{"formula": "clean Si(111)-(2×2) adatom reconstruction", "case": "reaction SiF4(g) → SiF3* + F* (dissociative adsorption; SiF3 goes to the Si rest atom and F to the Si adatom) at an adatom and the nearest rest atom (bare Si and bare Si), in-plane supercell area of 1.54 nm²", "xc": "r²SCAN+rVV10", "length of the new Si-Si bond in the product [Å]": 2.32, "equilibrium length of the product's newly created F-Si bond [angstrom]": 1.60}